Compound; Symmetry; Case; Functional; Remark; Pressure derivative of the migration barrier, dE_m/dP [Å³]; dE_m/dε for in-plane biaxial strain, (001) plane (ε > 0 in tension, min. over orientations) [meV/%]; Maximum ∂Em/∂ε_biax over orientations, (001) plane, tensile strain positive [meV/%]; min. dE_m/dε over orientations (uniaxial stress ∥ [110], tensile ε > 0) [meV/%]; Highest change in migration barrier per unit tensile strain over all orientations, uniaxial stress along [110] [meV/%]
cubic Y2O3; Ia-3; Au migration by the interstitial mechanism, path: the lowest for long-range travel, charge -1; r2SCAN; "a rival form or path lies close; not checked against measurements"; -2.7; -37; 142; -67; 87